Calculated properties

- C vacancy near the SiO2/4H-SiC(1-100) interface, interface 2, 2.1 Å deep in SiC (4H polytype), site with Si coordination number 4: DFT-HSE06 (remark: one site in one model; the defect moves or rebonds away from this site; this method missed its lab check) (+2/+1) charge transition level above the VBM of 4H-SiC 1.66 eV, +2/+1 transition level below the CBM of 4H-SiC 1.47 eV, +2/+1 trap level above the valence band edge of amorphous SiO2 4.16 eV, E_CBM(a-SiO2) − ε(+2/+1) 3.32 eV, (+1/0) charge transition level above the VBM of 4H-SiC 2.21 eV, +1/0 transition level below the CBM of 4H-SiC 0.92 eV